{"formula": "MgBeSe2", "sg": "P-4m2", "xc": "LAK", "remark": "doubtful: the cell and its end members may not have kept one structure", "energy of mixing from MgSe and BeSe in the F-43m structure [meV/atom]": 77.80}